Relaxed structures from a DFT study of interstitial O near the interface of SiO2 on the polar faces of GaN

They can include metastable forms and reference structures, such as a clean host or a free molecule. Learned potentials proposed many of the starting structures, and made any amorphous part.

A periodic cell (Ga79H6N75O74Si33, charge +1, net moment 1 μB), relaxed in r2SCAN:
267
Lattice="11.4786 0 0 -0.4415 11.4701 0 0.483 -0.349 25.1699" pbc="T T T"
N 2.317 8.849 0.419
N 8.472 7.202 0.491
N 4.608 11.114 0.584
N 9.4 4.18 0.695
N 6.262 4.886 0.733
N 3.236 5.736 0.697
N 0.138 6.484 0.688
N 5.421 8.015 0.66
N 1.909 0.461 0.831
N 1.037 3.465 0.824
N 10.727 9.564 0.799
N 7.736 10.362 0.824
N 10.337 1.18 0.881
N 7.207 1.924 0.869
N 4.126 2.723 0.946
Ga 8.026 5.436 1.228
Ga 1.897 7.066 1.241
Ga 10.273 7.738 1.213
Ga 4.085 9.35 1.195
Ga 3.736 0.883 1.329
Ga 11.156 4.741 1.31
Ga 5.008 6.212 1.344
Ga 7.204 8.557 1.287
Ga 1.046 10.09 1.294
Ga 6.768 0.113 1.361
Ga 8.99 2.41 1.385
Ga 2.786 3.999 1.417
Ga 0.585 1.701 1.472
Ga 5.893 3.185 1.494
Ga 9.472 10.882 1.467
N 1.912 7.043 3.235
N 10.275 7.777 3.208
N 7.192 8.548 3.245
N 4.104 9.317 3.205
N 6.764 0.126 3.328
N 3.697 0.893 3.317
N 11.185 4.719 3.288
N 8.082 5.495 3.257
N 4.996 6.263 3.289
N 1.038 10.069 3.262
N 0.604 1.673 3.396
N 8.967 2.414 3.359
N 5.885 3.19 3.411
N 2.792 3.977 3.354
N 9.434 10.835 3.395
Ga 9.417 4.21 3.793
Ga 1.934 0.371 3.946
Ga 6.309 4.996 3.933
Ga 3.23 5.772 3.935
Ga 0.135 6.526 3.872
Ga 8.525 7.299 3.869
Ga 5.424 8.053 3.907
Ga 2.363 8.814 3.912
Ga 10.763 9.537 3.926
Ga 7.647 10.322 3.947
Ga 4.557 11.077 3.943
Ga 10.317 1.151 3.99
Ga 7.197 1.901 3.985
Ga 4.106 2.676 3.991
Ga 1.034 3.46 3.968
O 9.461 4.162 5.784
N 8.523 7.325 5.832
N 1.92 0.371 5.904
N 10.322 1.144 5.938
N 7.191 1.936 5.929
N 4.117 2.694 5.948
N 1.028 3.439 5.903
N 6.339 5.01 5.887
N 3.247 5.756 5.888
N 0.117 6.503 5.858
N 5.436 8.046 5.888
N 2.359 8.817 5.879
N 10.767 9.543 5.885
N 7.647 10.34 5.907
N 4.56 11.086 5.911
Ga 8.119 5.542 6.339
Ga 8.95 2.336 6.538
Ga 11.252 4.727 6.531
Ga 1.917 7.032 6.496
Ga 10.274 7.789 6.537
Ga 9.432 10.794 6.536
Ga 6.757 0.133 6.564
Ga 3.673 0.891 6.55
Ga 0.626 1.651 6.56
Ga 5.89 3.244 6.577
Ga 2.787 3.984 6.553
Ga 5.003 6.273 6.582
Ga 7.183 8.574 6.563
Ga 4.118 9.308 6.568
Ga 1.032 10.073 6.567
N 8.417 5.109 8.116
N 8.966 2.294 8.438
N 11.218 4.652 8.448
N 1.879 7.037 8.421
N 6.745 0.18 8.519
N 3.652 0.892 8.502
N 0.633 1.636 8.515
N 5.856 3.258 8.527
N 2.748 3.992 8.494
N 4.919 6.286 8.547
N 10.225 7.781 8.49
N 7.141 8.677 8.523
N 4.11 9.314 8.54
N 1.016 10.077 8.544
N 9.445 10.757 8.488
Ga 10.324 1.077 9.031
N 7.681 5.838 8.973
Ga 0.114 6.495 9.004
Ga 4.064 2.703 9.082
Ga 9.532 3.984 9.118
Ga 2.327 8.779 9.141
Ga 4.545 11.122 9.134
Ga 1.928 0.371 9.235
Ga 7.164 1.965 9.155
Ga 1.038 3.41 9.202
Ga 3.156 5.777 9.186
Ga 5.443 8.034 9.213
Ga 10.763 9.517 9.22
Ga 7.656 10.414 9.179
Ga 8.468 7.523 9.294
Ga 6.047 4.969 9.431
N 10.236 1.168 10.901
N 0.202 6.509 10.862
N 3.982 2.743 10.963
N 9.353 4.184 11.016
N 7.115 1.965 11.1
N 3.2 5.763 11.11
N 2.365 8.788 11.087
N 7.733 10.379 11.13
N 4.533 11.142 11.117
N 0.899 3.412 11.215
N 8.509 7.325 11.245
N 5.475 8.041 11.241
N 1.927 0.393 11.283
N 10.792 9.477 11.256
N 6.133 4.931 11.387
Ga 4.117 9.333 11.492
Ga 11.097 4.828 11.605
Ga 6.792 0.164 11.723
Ga 0.432 1.553 11.731
Ga 8.917 2.405 11.68
Ga 7.992 5.452 11.699
Ga 10.354 7.585 11.72
Ga 9.537 10.896 11.705
Ga 3.738 1.031 11.759
Ga 5.696 3.093 11.817
Ga 2.715 3.991 11.808
Ga 1.871 6.995 11.791
Ga 7.243 8.64 11.939
Ga 1.094 10.026 11.921
Ga 4.866 6.278 12.033
O 10.633 6.011 13.057
O 10.969 0.329 13.199
O 4.844 2.015 13.236
H 2.739 3.951 13.332
H 1.646 6.956 13.298
O 8.956 1.999 13.439
O 6.649 -0.123 13.468
O 8.184 5.259 13.492
O 7.37 8.961 13.72
O 1.463 9.785 13.664
O 4.764 6.429 13.839
Si 9.573 5.559 14.227
Si 9.832 0.934 14.272
Si 7.062 10.387 14.435
Si 4.925 2.425 14.838
O 8.502 11.13 14.758
O 6.025 3.638 14.865
O 3.552 10.651 14.946
O 10.101 4.248 14.981
O 3.098 8.089 14.962
Si 2.366 9.528 14.96
Si 3.89 6.699 15.172
O 9.575 6.836 15.226
O 3.472 2.915 15.338
O 2.795 5.494 15.353
O 10.586 1.685 15.483
O 0.954 3.531 15.7
O 6.094 10.27 15.74
O 5.408 1.214 15.776
Si 10.871 3.216 15.954
Si 2.469 4.029 15.957
O 7.339 5.848 15.993
Si 4.717 11.092 15.994
Si 6.749 4.323 16.154
O 1.511 9.659 16.309
Si 8.491 6.949 16.412
O 4.752 6.815 16.576
O 7.875 3.306 16.7
O 8.171 8.527 16.65
O 10.476 9.887 16.85
O 5.594 4.457 17.289
O 10.322 3.355 17.486
O 2.623 4.09 17.541
Si 0.469 9.627 17.514
Si 9.001 9.655 17.488
O 4.187 10.807 17.491
O 8.084 10.975 17.678
O 9.095 6.457 17.831
Si 5.248 5.941 17.872
Si 8.788 3.207 18.048
O 0.523 8.186 18.279
O 0.867 10.816 18.556
O 6.59 6.438 18.681
O 8.542 1.822 18.824
Si 2.728 4.863 18.937
O 4.052 5.806 18.945
Si 4.845 -0.163 19.017
Si 7.979 0.319 18.986
Si 8.124 5.975 19.044
O 9.367 9.205 19.01
O 6.388 0.285 19.131
O 8.328 4.366 19.092
O 1.439 5.811 19.181
O 3.956 1.172 19.277
Si 0.984 7.314 19.569
O 2.86 3.665 19.993
O 4.005 10.063 20.003
Si 1.165 -0.134 20.091
O 2.266 8.045 20.226
O 1.626 1.399 20.33
Si 3.102 2.105 20.302
O 8.115 11.08 20.334
O 8.598 6.631 20.434
Si 9.405 10.112 20.362
O 10.664 11.113 20.518
O 11.228 7.161 20.63
Si 2.857 9.377 20.928
O 1.654 10.449 21.069
Si 9.765 7.375 21.274
O 9.45 8.953 21.476
O 3.966 2.197 21.666
O 5.374 0.04 22.301
O 3.258 8.932 22.45
Si 4.854 1.473 22.783
O 9.674 6.747 22.797
O 5.748 8.951 23.376
O 4.937 4.461 23.492
O 11.084 4.576 23.533
O 2.342 5.029 23.54
O 1.135 7.644 23.487
O 6.071 2.231 23.558
O 9.789 2.214 23.618
O 8.386 4.415 23.632
O 6.985 6.548 23.632
O 1.147 1.187 23.714
Ga 5.618 10.691 23.741
O 7.805 -0.253 23.782
O 4.287 6.903 23.777
O 8.326 8.623 23.829
Si 2.304 8.696 23.755
O 9.932 10.636 23.803
O 3.729 1.015 23.936
Ga 6.622 3.999 23.939
Ga 0.781 5.895 23.887
Si 8.541 7.036 23.913
O 1.649 10.19 23.866
Si 9.812 3.756 24.029
Ga 10.882 0.876 24.066
Si 3.791 5.375 24.065
Si 5.748 7.551 24.055
Si 2.336 0.27 24.236
Si 8.462 10.162 24.219
H 7.653 1.537 25.012
H 1.539 3.058 24.969
H 11.157 9.342 24.952
H 4.684 2.396 25.1

A periodic cell (Ga79H6N75O74Si33, charge +2, net moment 2 μB), relaxed in r2SCAN:
267
Lattice="11.4786 0 0 -0.4415 11.4701 0 0.483 -0.349 25.1699" pbc="T T T"
N 2.309 8.844 0.419
N 8.464 7.193 0.495
N 4.601 11.105 0.58
N 9.39 4.173 0.704
N 6.25 4.878 0.737
N 3.225 5.731 0.694
N 0.129 6.479 0.686
N 5.414 8.008 0.658
N 1.898 0.454 0.83
N 1.026 3.458 0.823
N 10.718 9.556 0.802
N 7.729 10.351 0.829
N 10.329 1.171 0.884
N 7.199 1.914 0.87
N 4.113 2.716 0.943
Ga 8.015 5.428 1.218
Ga 1.888 7.063 1.231
Ga 10.264 7.731 1.206
Ga 4.077 9.344 1.185
Ga 3.727 0.873 1.315
Ga 11.15 4.737 1.3
Ga 4.995 6.207 1.334
Ga 7.197 8.548 1.281
Ga 1.037 10.084 1.288
Ga 6.76 0.101 1.353
Ga 8.982 2.4 1.378
Ga 2.776 3.994 1.407
Ga 0.576 1.693 1.466
Ga 5.881 3.172 1.484
Ga 9.464 10.875 1.465
N 1.902 7.04 3.232
N 10.266 7.772 3.211
N 7.186 8.537 3.249
N 4.098 9.31 3.204
N 6.757 0.115 3.328
N 3.686 0.882 3.312
N 11.177 4.716 3.29
N 8.067 5.486 3.27
N 4.982 6.259 3.287
N 1.029 10.062 3.262
N 0.595 1.666 3.396
N 8.958 2.407 3.364
N 5.871 3.174 3.407
N 2.782 3.971 3.35
N 9.425 10.829 3.4
Ga 9.411 4.202 3.77
Ga 1.925 0.364 3.937
Ga 6.282 4.981 3.906
Ga 3.215 5.767 3.923
Ga 0.128 6.524 3.862
Ga 8.52 7.292 3.86
Ga 5.415 8.047 3.898
Ga 2.356 8.811 3.905
Ga 10.757 9.532 3.921
Ga 7.639 10.312 3.943
Ga 4.548 11.071 3.933
Ga 10.31 1.145 3.983
Ga 7.187 1.889 3.974
Ga 4.089 2.664 3.976
Ga 1.025 3.453 3.958
O 9.44 4.178 5.801
N 8.521 7.287 5.847
N 1.907 0.366 5.901
N 10.311 1.143 5.942
N 7.182 1.925 5.928
N 4.096 2.683 5.941
N 1.016 3.436 5.899
N 6.298 4.986 5.878
N 3.231 5.753 5.883
N 0.112 6.506 5.859
N 5.434 8.039 5.89
N 2.355 8.817 5.878
N 10.757 9.537 5.889
N 7.642 10.318 5.914
N 4.554 11.082 5.909
Ga 8.069 5.501 6.244
Ga 3.661 0.879 6.542
Ga 8.941 2.334 6.525
Ga 2.777 3.98 6.543
Ga 11.261 4.733 6.518
Ga 1.912 7.037 6.49
Ga 10.273 7.786 6.535
Ga 9.425 10.79 6.532
Ga 6.752 0.119 6.557
Ga 0.619 1.648 6.555
Ga 5.861 3.215 6.557
Ga 4.978 6.273 6.565
Ga 7.182 8.551 6.563
Ga 4.115 9.306 6.562
Ga 1.026 10.07 6.562
N 8.39 5.165 8.121
N 8.953 2.368 8.434
N 11.225 4.68 8.442
N 1.884 7.052 8.419
N 6.753 0.173 8.518
N 3.647 0.89 8.498
N 0.624 1.649 8.514
N 5.849 3.253 8.514
N 2.745 3.999 8.489
N 4.913 6.296 8.537
N 10.231 7.789 8.499
N 7.162 8.623 8.538
N 4.119 9.318 8.539
N 1.017 10.085 8.545
N 9.438 10.774 8.488
N 7.681 5.821 8.944
Ga 10.312 1.101 9.025
Ga 0.133 6.519 9.018
Ga 4.049 2.694 9.076
Ga 2.333 8.794 9.145
Ga 4.543 11.128 9.136
Ga 1.922 0.379 9.239
Ga 7.16 1.966 9.156
Ga 1.043 3.417 9.203
Ga 9.596 4.002 9.154
Ga 3.141 5.786 9.182
Ga 5.434 8.041 9.227
Ga 10.771 9.54 9.227
Ga 7.656 10.403 9.181
Ga 5.958 4.952 9.417
Ga 8.522 7.565 9.362
N 10.23 1.185 10.893
N 0.209 6.522 10.873
N 3.989 2.757 10.958
N 9.356 4.211 11.028
N 7.121 1.973 11.096
N 3.21 5.769 11.106
N 2.369 8.799 11.09
N 7.735 10.378 11.128
N 4.535 11.154 11.118
N 0.896 3.423 11.214
N 5.476 8.053 11.247
N 1.928 0.408 11.284
N 6.157 4.948 11.349
N 8.517 7.323 11.273
N 10.792 9.488 11.264
Ga 4.117 9.349 11.51
Ga 11.113 4.845 11.63
Ga 6.795 0.17 11.725
Ga 0.428 1.561 11.739
Ga 8.918 2.414 11.686
Ga 9.536 10.91 11.709
Ga 3.742 1.046 11.768
Ga 5.703 3.097 11.815
Ga 2.718 3.998 11.81
Ga 8 5.461 11.752
Ga 1.884 7.008 11.799
Ga 10.373 7.597 11.757
Ga 1.099 10.04 11.932
Ga 4.871 6.291 12.031
Ga 7.238 8.652 11.958
O 10.63 6.032 13.067
O 10.975 0.354 13.188
O 4.861 2.031 13.229
H 2.741 3.951 13.332
H 1.654 6.95 13.304
O 8.958 2.015 13.441
O 6.653 -0.132 13.463
O 8.192 5.255 13.524
O 7.38 8.961 13.732
O 1.47 9.788 13.668
O 4.789 6.404 13.833
Si 9.838 0.95 14.276
Si 9.586 5.568 14.256
Si 7.07 10.392 14.444
O 8.514 11.137 14.742
Si 4.941 2.438 14.841
O 6.046 3.646 14.861
O 3.136 8.095 14.918
O 3.559 10.659 14.947
O 10.13 4.251 14.978
Si 2.383 9.525 14.961
Si 3.908 6.698 15.166
O 9.589 6.847 15.242
O 3.486 2.931 15.326
O 2.802 5.503 15.341
O 10.596 1.693 15.483
O 0.971 3.53 15.703
O 6.102 10.281 15.745
O 5.419 1.221 15.768
Si 10.89 3.22 15.965
Si 2.484 4.039 15.958
O 7.355 5.856 15.997
Si 4.722 11.101 16
Si 6.764 4.331 16.159
O 1.532 9.624 16.311
Si 8.5 6.96 16.428
O 4.764 6.818 16.568
O 7.893 3.314 16.699
O 8.181 8.538 16.654
O 10.495 9.882 16.848
O 5.604 4.464 17.285
O 10.335 3.362 17.491
O 2.642 4.105 17.538
Si 0.485 9.614 17.517
Si 9.021 9.66 17.494
O 4.191 10.816 17.493
O 8.111 10.985 17.677
O 9.107 6.466 17.843
Si 5.258 5.948 17.872
Si 8.799 3.212 18.054
O 0.528 8.177 18.285
O 0.886 10.808 18.554
O 6.6 6.445 18.677
O 8.552 1.828 18.826
Si 2.743 4.87 18.941
O 4.063 5.819 18.943
Si 4.86 -0.165 19.024
Si 7.997 0.321 18.988
O 9.383 9.206 19.014
O 6.406 0.277 19.125
O 8.336 4.372 19.095
Si 8.131 5.981 19.052
O 1.45 5.809 19.192
O 3.977 1.172 19.29
Si 0.991 7.311 19.578
O 2.883 3.668 19.99
O 4.021 10.057 20.003
Si 1.18 -0.132 20.085
O 2.269 8.05 20.236
O 1.633 1.406 20.314
Si 3.11 2.107 20.302
O 8.133 11.083 20.336
O 8.6 6.633 20.444
Si 9.42 10.113 20.367
O 10.683 11.109 20.52
O 11.234 7.155 20.639
Si 2.867 9.382 20.929
O 1.676 10.466 21.07
Si 9.772 7.375 21.279
O 9.459 8.954 21.483
O 3.955 2.198 21.68
O 5.375 0.041 22.293
O 3.259 8.939 22.457
Si 4.847 1.468 22.784
O 9.68 6.741 22.804
O 5.749 8.944 23.372
O 4.931 4.455 23.492
O 11.081 4.561 23.544
O 2.333 5.021 23.539
O 1.13 7.637 23.485
O 6.062 2.224 23.57
O 9.772 2.203 23.632
O 8.381 4.415 23.645
O 6.98 6.538 23.632
O 1.139 1.186 23.719
Si 2.296 8.693 23.75
Ga 5.615 10.684 23.728
O 7.801 -0.261 23.791
O 4.28 6.899 23.776
O 8.32 8.611 23.836
O 9.928 10.626 23.812
O 3.726 0.994 23.938
Ga 6.614 3.992 23.931
Ga 0.773 5.89 23.876
Si 8.537 7.024 23.91
O 1.628 10.181 23.87
Si 9.804 3.748 24.032
Si 5.743 7.544 24.048
Ga 10.874 0.867 24.061
Si 3.783 5.37 24.058
Si 2.326 0.261 24.232
Si 8.457 10.151 24.219
H 7.645 1.527 25.013
H 1.526 3.05 24.968
H 11.148 9.336 24.955
H 4.674 2.39 25.096

A periodic cell (Ga79H6N75O74Si33, charge +2, net moment 2 μB), relaxed in r2SCAN:
267
Lattice="11.4786 0 0 -0.4415 11.4701 0 0.483 -0.349 25.1699" pbc="T T T"
N 2.303 8.866 0.421
N 8.458 7.222 0.493
N 4.591 11.126 0.584
N 9.378 4.199 0.715
N 6.238 4.9 0.73
N 3.22 5.751 0.7
N 0.12 6.506 0.692
N 5.409 8.026 0.671
N 1.892 0.473 0.834
N 1.017 3.483 0.825
N 10.712 9.575 0.809
N 7.72 10.364 0.833
N 10.314 1.202 0.913
N 7.196 1.941 0.902
N 4.104 2.736 0.95
Ga 7.997 5.461 1.215
Ga 1.883 7.084 1.232
Ga 10.252 7.751 1.221
Ga 4.071 9.363 1.189
Ga 6.752 0.117 1.347
Ga 3.72 0.894 1.321
Ga 11.141 4.763 1.303
Ga 4.99 6.224 1.349
Ga 7.192 8.562 1.299
Ga 1.031 10.104 1.293
Ga 8.976 2.438 1.413
Ga 2.766 4.016 1.412
Ga 0.576 1.717 1.467
Ga 5.869 3.206 1.494
Ga 9.454 10.892 1.463
N 8.042 5.53 3.235
N 1.903 7.062 3.231
N 10.25 7.79 3.226
N 4.091 9.328 3.206
N 6.746 0.124 3.322
N 3.681 0.903 3.318
N 11.168 4.747 3.29
N 4.984 6.269 3.303
N 7.184 8.553 3.266
N 1.021 10.084 3.266
N 0.598 1.691 3.398
N 8.952 2.458 3.435
N 5.856 3.211 3.418
N 2.766 3.992 3.356
N 9.415 10.845 3.398
Ga 9.388 4.3 3.775
Ga 1.921 0.383 3.945
Ga 3.214 5.785 3.927
Ga 0.13 6.554 3.864
Ga 8.506 7.295 3.907
Ga 5.409 8.063 3.903
Ga 2.349 8.831 3.907
Ga 10.749 9.549 3.924
Ga 7.63 10.328 3.947
Ga 4.537 11.085 3.938
Ga 10.323 1.149 3.959
Ga 7.143 1.897 3.951
Ga 4.074 2.688 3.983
Ga 1.007 3.483 3.965
Ga 6.304 5.01 3.953
O 9.399 4.347 5.79
N 1.893 0.389 5.912
N 10.3 1.167 5.934
N 7.161 1.924 5.911
N 4.078 2.697 5.948
N 0.984 3.466 5.91
N 6.318 4.995 5.919
N 3.229 5.762 5.885
N 0.128 6.545 5.851
N 8.513 7.297 5.884
N 5.426 8.05 5.888
N 2.348 8.84 5.879
N 10.75 9.57 5.888
N 7.632 10.338 5.918
N 4.544 11.096 5.913
Ga 8.949 2.469 6.173
Ga 11.24 4.787 6.52
Ga 1.923 7.056 6.491
Ga 10.277 7.811 6.532
Ga 9.408 10.81 6.533
Ga 6.744 0.124 6.567
Ga 3.651 0.892 6.551
Ga 0.602 1.675 6.557
Ga 5.852 3.216 6.557
Ga 2.756 3.996 6.55
Ga 7.992 5.601 6.596
Ga 4.976 6.277 6.567
Ga 7.175 8.568 6.564
Ga 4.11 9.312 6.56
Ga 1.018 10.087 6.573
N 9.027 2.984 8.042
N 11.193 4.766 8.443
N 1.95 7.047 8.42
N 6.692 0.064 8.529
N 3.64 0.893 8.51
N 0.606 1.657 8.518
N 5.837 3.214 8.51
N 2.699 3.999 8.495
N 8.008 5.589 8.538
N 4.99 6.251 8.534
N 10.268 7.774 8.486
N 7.175 8.569 8.532
N 4.11 9.279 8.534
N 9.437 10.708 8.49
N 1.015 10.085 8.562
N 8.773 1.931 8.704
Ga 0.205 6.557 9.014
Ga 10.426 0.937 9.112
Ga 4.016 2.724 9.083
Ga 4.485 11.067 9.147
Ga 0.966 3.448 9.211
Ga 9.448 4.517 9.172
Ga 3.214 5.762 9.185
Ga 8.5 7.352 9.219
Ga 5.446 8.012 9.218
Ga 2.338 8.785 9.155
Ga 10.77 9.486 9.237
Ga 7.654 10.329 9.195
Ga 1.928 0.382 9.256
Ga 6.892 1.813 9.265
Ga 6.255 4.973 9.264
N 10.26 1.143 10.94
N 0.222 6.504 10.872
N 3.984 2.746 10.964
N 9.354 4.2 11.038
N 3.221 5.751 11.105
N 2.37 8.779 11.1
N 7.739 10.36 11.14
N 4.521 11.127 11.128
N 7.082 1.931 11.153
N 0.888 3.41 11.224
N 8.507 7.264 11.184
N 5.481 8.039 11.235
N 1.933 0.394 11.3
N 6.213 4.94 11.26
N 10.792 9.463 11.274
Ga 4.119 9.318 11.533
Ga 8.917 2.392 11.639
Ga 11.117 4.829 11.642
Ga 10.351 7.571 11.709
Ga 6.781 0.12 11.761
Ga 3.751 1.037 11.784
Ga 0.447 1.548 11.786
Ga 5.692 3.124 11.804
Ga 2.714 3.989 11.812
Ga 8.004 5.447 11.787
Ga 1.894 6.984 11.806
Ga 9.538 10.87 11.755
Ga 7.261 8.604 11.918
Ga 1.103 10.017 11.941
Ga 4.907 6.258 11.974
O 10.615 6.033 13.054
O 10.993 0.329 13.221
O 4.867 2.03 13.231
H 2.717 3.917 13.333
H 1.659 6.912 13.309
O 8.966 1.991 13.403
O 6.172 11.26 13.484
O 8.186 5.268 13.558
O 7.417 8.919 13.703
O 1.487 9.776 13.674
O 4.817 6.35 13.787
Si 9.829 0.939 14.272
Si 9.597 5.568 14.262
Si 7.076 10.332 14.442
O 8.504 11.118 14.719
Si 4.963 2.419 14.847
O 6.066 3.629 14.868
O 3.185 8.072 14.864
O 10.153 4.241 14.957
Si 2.411 9.491 14.956
O 3.574 10.636 14.96
Si 3.943 6.664 15.121
O 3.511 2.907 15.347
O 2.825 5.479 15.307
O 9.622 6.835 15.261
O 10.57 1.688 15.486
O 0.987 3.497 15.679
O 5.453 1.191 15.758
O 6.119 10.227 15.753
Si 2.496 4.024 15.942
Si 10.902 3.212 15.955
O 7.382 5.846 16.013
Si 4.749 11.072 16.001
Si 6.786 4.319 16.162
O 1.564 9.549 16.312
Si 8.524 6.955 16.437
O 4.793 6.791 16.528
O 8.206 8.536 16.645
O 7.916 3.303 16.699
O 10.523 9.873 16.846
O 5.625 4.451 17.289
O 10.358 3.372 17.483
O 2.626 4.123 17.522
Si 0.512 9.592 17.514
Si 9.046 9.656 17.488
O 4.22 10.804 17.499
O 8.141 10.986 17.67
Si 5.277 5.943 17.852
O 9.126 6.475 17.858
Si 8.824 3.213 18.053
O 0.534 8.169 18.306
O 0.927 10.799 18.532
O 6.613 6.444 18.67
O 8.584 1.827 18.825
Si 2.757 4.877 18.927
O 4.071 5.834 18.913
Si 4.889 -0.172 19.027
Si 8.026 0.321 18.983
O 9.396 9.198 19.008
O 6.435 0.274 19.123
O 8.354 4.373 19.092
Si 8.143 5.982 19.056
O 1.467 5.807 19.212
O 4.008 1.166 19.291
Si 1.004 7.307 19.598
O 2.922 3.67 19.965
O 4.049 10.051 20.01
Si 1.207 -0.128 20.059
O 1.651 1.415 20.278
Si 3.132 2.11 20.286
O 2.279 8.055 20.252
O 8.16 11.083 20.331
Si 9.445 10.111 20.356
O 8.607 6.636 20.451
O 10.71 11.107 20.488
O 11.247 7.142 20.656
Si 2.884 9.39 20.934
O 1.701 10.485 21.059
Si 9.782 7.376 21.284
O 9.488 8.96 21.479
O 3.952 2.207 21.678
O 5.371 0.057 22.299
O 3.262 8.958 22.469
Si 4.84 1.484 22.789
O 9.679 6.755 22.813
O 5.747 8.965 23.389
O 4.919 4.475 23.486
O 2.325 5.046 23.548
O 1.123 7.66 23.488
O 6.05 2.241 23.58
O 9.757 2.223 23.645
O 8.37 4.431 23.646
O 11.075 4.576 23.56
O 6.978 6.563 23.638
O 1.126 1.21 23.737
Ga 5.607 10.705 23.737
O 7.792 -0.233 23.809
O 4.278 6.918 23.785
O 8.322 8.64 23.819
Si 2.289 8.715 23.754
O 9.922 10.655 23.832
O 3.716 1.014 23.94
Ga 6.602 4.012 23.933
Ga 0.762 5.914 23.882
Si 8.534 7.055 23.912
O 1.618 10.203 23.869
Si 9.792 3.768 24.043
Ga 10.862 0.896 24.082
Si 3.777 5.39 24.063
Si 5.74 7.563 24.061
Si 2.317 0.281 24.236
Si 8.448 10.173 24.225
H 7.66 1.565 25.043
H 1.517 3.076 24.97
H 11.144 9.348 24.961
H 4.67 2.412 25.103
